First-principles data

Within CHGNet 0.3.0 (machine-learned potential), PtNi [R-3m] (remark: without LO-TO splitting) is found to have a highest-frequency Γ mode without LO–TO splitting of 205 1/cm. FeN₄ (iron tetranitride) [P-1] ((001) plane strained biaxially by -3%, remaining dimensions unchanged) was studied in DFT (LDA), where its magnetization M equals 0.02 μ_B/atom.